DFT-HSE06 gives an interstitial N2 molecule in 2:1:1 amorphous In-Ga-Zn oxide (ratio In:Ga:Zn) (at a site beside a void where it rests at charge 0 as an N2 molecule, with N bonded to no metal, and N bonded to no metal, Fermi level at the conduction band minimum, against N2 gas) (remark: a learned potential made the glass; not checked against measurements; without dispersion; one site in one model) a charged-state formation energy (q = 0) of 1.46 eV. HISS predicts that an O vacancy near the interface of SiO2 on Si(001) under 1.5% biaxial compression (2.7 Å into the amorphous SiO2 from interface 1, at a site bonded to 2 Si, Fermi level at the VBM of Si, against O2 molecules) (remark: one site in one model; not checked against measurements) has a ΔH_f (q = 0) of 5.80 eV. r²SCAN+rVV10//rev-vdW-DF2 gives Ru(tmm) adsorbed on Ru(0001) precovered with 11.8 O per nm² (1.02 nm² cell, tmm: trimethylenemethane) (remark: the same calculation in rev-vdW-DF2 missed its lab check on clean surfaces) a formation energy referenced to solid Ru and gas-phase CH4 and H2 of 5.30 eV. DFT-HSE06 gives an H atom in an interstitial position near the boundary between orthorhombic Hf0.5Zr0.5O2(100) and amorphous SiO2 (4.1 Å into the orthorhombic Hf0.5Zr0.5O2 from interface 1, bonded to 1 O at charge +1, bonded to 1 Hf + 1 Zr at charge -1, Fermi level at the VBM of orthorhombic Hf0.5Zr0.5O2, against H2 molecules) (remark: one site in one model; the H stays a proton, with its electrons on the stack's own atoms; not checked against measurements) a ΔH_f (q = 0) of 2.44 eV. HISS gives self-trapped holes (a peroxide at charge +2) in amorphous Ga-Zn oxide (Ga:Zn = 1:2) (on atoms within a few Å of an O site at the top of the valence band, originally bonded to Ga at 1.82 Å, Zn at 1.90 Å, Zn at 1.92 Å, Fermi level at the conduction band minimum, against the perfect film) (remark: a learned potential made the glass; not checked against measurements, and a related check on crystals missed; one site in one model) a charged-state formation energy (q = +2) of 4.79 eV. DFT-r2SCAN predicts that O-vacancy defect near the interface between Si4O5N2 and Si(001) (1.3 Å into the amorphous Si4O5N2 from interface 2, at a site bonded to 2 Si, Fermi level at the VBM of Si, against O2 molecules) (remark: one site in one model; not checked against measurements) has a ΔH_f (q = +2) of 7.25 eV, a ΔH_f (q = +1) of 6.88 eV and a ΔH_f (q = 0) of 5.09 eV. rev-vdW-DF2 gives AlH(N(CH3)2) adsorbed on Al-terminated θ-CuAl2(001) (remark: this method missed its lab check) a formation energy relative to Al(s), CH4(g), NH3(g) and H2(g) of 0.40 eV. optB88-vdW//rev-vdW-DF2 gives Ti(C2H4)F3 adspecies on the Al termination of Al3Ti(110) (remark: the same calculation in rev-vdW-DF2 missed its lab check) a formation energy relative to Ti(s), CH4(g), HF(g) and H2(g) of -4.89 eV. optB88-vdW//rev-vdW-DF2 gives adsorbed SiClF on Si/Ti-terminated Ti5Si3(0001) (remark: the same calculation in rev-vdW-DF2 missed its lab check; the program warned about an electronic state) a formation energy relative to HF(g), SiH4(g), HCl(g) and H2(g) of -3.80 eV. r²SCAN+rVV10//rev-vdW-DF2 predicts that SiH3SiH2SiH2 adsorbed on the Si-precovered (2.6 nm⁻²), Ni/Si-terminated (111) surface of NiSi (1.16 nm² cell) (remark: the same calculation in rev-vdW-DF2 missed its lab check on clean surfaces) has a formation energy (reference species: SiH4(g), H2(g)) of -0.83 eV and a weakening of adsorption relative to the clean surface (positive if weaker) of 0.34 eV. RPBE//rev-vdW-DF2 predicts that MoOCp adsorbed on Mo(321) (remark: the same calculation in rev-vdW-DF2 missed its lab check) has a formation energy relative to Mo(s), CH4(g), H2O(g) and H2(g) of 4.22 eV. DD-PBE0 gives substitutional N at the O site in a-InGaZnO with In:Ga:Zn = 3:2:1 (at an O site originally bonded to Ga at 1.97 Å, In at 2.12 Å, In at 2.19 Å, In at 2.22 Å, Fermi level at the conduction band minimum, against ½N2 and ½O2) (remark: a learned potential made the glass; not checked against measurements, and a related check on crystals missed; one site in one model) a charged-state formation energy (q = +1) of 6.19 eV and a charged-state formation energy (q = -1) of 3.78 eV. optB88-vdW//rev-vdW-DF2 predicts that hydrogen adatom on CH3-precovered rhodium (111) (7.9 × 10¹⁴ CH3 per cm²) (1.01 nm² cell) (remark: the same calculation in rev-vdW-DF2 missed its lab check on clean surfaces; the search may have missed a lower arrangement of the layer) has a formation energy referenced to gas-phase H2 of -0.15 eV and a weakening of adsorption relative to the clean surface (positive if weaker) of 0.31 eV. rev-vdW-DF2 gives adsorbed SiClCH3 on the silicon-terminated (210) surface of TiSi (indexed with b < c < a) (remark: this method missed its lab check) a formation energy relative to CH4(g), SiH4(g), HCl(g) and H2(g) of -1.48 eV. HISS predicts that an interstitial N2 molecule in 1:1:4 amorphous In-Ga-Zn oxide (ratio In:Ga:Zn) (at a site beside a void where it rests at charge 0 as an N2 molecule, with N bonded to Zn at 2.44 Å, and N bonded to no metal, Fermi level at the conduction band minimum, against N2 gas) (remark: a learned potential made the glass; not checked against measurements; without dispersion; one site in one model) has a charged-state formation energy (q = 0) of 1.08 eV. RPBE//rev-vdW-DF2 predicts that the CHCHCCO adsorbate on Ir(111) (remark: the same calculation in rev-vdW-DF2 missed its lab check) has a ΔE_form with CH4, H2O and H2 gases as the energy reference of 5.93 eV. r²SCAN+rVV10//rev-vdW-DF2 gives SiClI2/ScSi(010) (Sc/Si-terminated, axis convention c < a < b) (remark: the same calculation in rev-vdW-DF2 missed its lab check; the program warned about an electronic state) a formation energy relative to HCl(g), SiH4(g), HI(g) and H2(g) of -5.03 eV. RPBE//rev-vdW-DF2 gives HCO adspecies on the Al termination of Al3Ta(110) (remark: the same calculation in rev-vdW-DF2 missed its lab check) a ΔE_form with CH4, H2O and H2 gases as the energy reference of 2.24 eV. DFT-HSE06 predicts that an N vacancy near the interface of Si3N4 on the polar faces of Al0.25Ga0.75N (2.3 Å into the amorphous Si3N4 from interface 2, the N face, (000-1), of Al0.25Ga0.75N against Si3N4, at a site bonded to 3 Si, Fermi level at the VBM of Al0.25Ga0.75N, against N2 molecules) (remark: one site in one model; the defect moves or rebonds away from this site; a lower state of another sort isn't counted; not converged with the cell's size; not checked against measurements) has a ΔH_f (q = +2) of -2.13 eV. RPBE//rev-vdW-DF2 predicts that CH3NHCHC adsorbed on Ni(111) (remark: the same calculation in rev-vdW-DF2 missed its lab check) has a ΔE_form with CH4, NH3 and H2 gases as the energy reference of 4.46 eV. DD-PBE0 gives N_O in amorphous In-Ga oxide (In:Ga = 1:5) (at an O site originally bonded to Ga at 1.87 Å, Ga at 1.91 Å, Ga at 1.92 Å, Fermi level at the conduction band minimum, against ½N2 and ½O2) (remark: a learned potential made the glass; not checked against measurements, and a related check on crystals missed; a single hole may be bound too weakly; one site in one model) a charged-state formation energy (q = 0) of 4.24 eV. HISS gives N on O's site in amorphous In-Ga-Zn oxide (In:Ga:Zn = 2:1:2) (at an O site originally bonded to Ga at 1.82 Å, In at 2.17 Å, In at 2.27 Å, In at 2.31 Å, Fermi level at the conduction band minimum, against ½N2 and ½O2) (remark: a learned potential made the glass; not checked against measurements, and a related check on crystals missed; a single hole may be bound too weakly; one site in one model) a charged-state formation energy (q = 0) of 4.95 eV. optB88-vdW//rev-vdW-DF2 predicts that Ta(CH3)2 on N-terminated ε-TaN(10-11) (remark: the same calculation in rev-vdW-DF2 missed its lab check) has a formation energy referenced to solid Ta and gas-phase CH4 and H2 of 0.34 eV. HISS predicts that interstitial C near the interface of SiO2 on 4H-SiC(1-100) (5.7 Å into the amorphous SiO2 from interface 1, bonded to 1 O + 1 Si at charge +2, bonded to 1 O + 2 Si at charge -2, Fermi level at the VBM of 4H-SiC, against graphite) (remark: one site in one model; includes a wider rearrangement of the stack; the defect moves or rebonds away from this site; not checked against measurements) has a ΔH_f (q = -2) of 13.16 eV. rev-vdW-DF2 gives CH2C(CH)CH2 adsorbed on the Si-terminated (112) surface of tetragonal MoSi2 (remark: this method missed its lab check) a formation energy (reference species: CH4(g), H2(g)) of 3.36 eV. rev-vdW-DF2 predicts that cyclo[CH2CH2CH2CH2CH] adsorbed on Al/Sc-terminated Al3Sc(111) (remark: this method missed its lab check) has a formation energy (reference species: CH4(g), H2(g)) of 3.53 eV. rev-vdW-DF2 predicts that O adatom on Si-terminated NbSi2(10-12) (remark: this method missed its lab check; the surface itself rearranges) has a formation energy (reference species: H2O(g), H2(g)) of -1.45 eV. DFT-HSE06 predicts that N_O in amorphous Ga-Zn oxide (Ga:Zn = 2:1) (at an O site originally bonded to Ga at 1.87 Å, Ga at 1.90 Å, Ga at 1.94 Å, Fermi level at the conduction band minimum, against ½N2 and ½O2) (remark: a learned potential made the glass; not checked against measurements, and a related check on crystals missed; one site in one model) has a charged-state formation energy (q = +1) of 6.38 eV and a charged-state formation energy (q = -1) of 2.81 eV. DFT-r2SCAN gives Cl on O's site in amorphous In-Zn oxide (In:Zn = 5:1) (mean over sites, Fermi level at the conduction band minimum, against ½Cl2 and ½O2) (remark: a learned potential made the glass; not checked against measurements; the sites that gave a value needn't be typical; some sites trap no further electrons; some of its traps are shallow in r2SCAN, and may ionise in a larger cell) a charged-state formation energy (q = -1) of 4.03 eV. HISS gives an O vacancy near the interface of amorphous Al2O3 on amorphous InGaZnO4 (4.3 Å into the amorphous Al2O3 from interface 1, at a site bonded to 4 Al, Fermi level at the VBM of amorphous InGaZnO4, against O2 molecules) (remark: one site in one model; not checked against measurements) a ΔH_f (q = +1) of 2.61 eV and a ΔH_f (q = 0) of 7.37 eV. optB88-vdW//rev-vdW-DF2 gives N(CH3)2/C54-TiSi2(111) (Si-terminated, Si precoverage 8.8 nm⁻²) (1.82 nm² cell) (remark: the same calculation in rev-vdW-DF2 missed its lab check on clean surfaces; the surface itself rearranges; the search may have missed a lower arrangement of the layer) a ΔE_form with CH4, NH3 and H2 gases as the energy reference of 1.00 eV. rev-vdW-DF2 predicts that SiHN(CH3)2 adsorbed on Si-terminated ZrSi2(021) (axes c < a < b) (remark: this method missed its lab check) has a formation energy relative to CH4(g), NH3(g), SiH4(g) and H2(g) of 0.51 eV.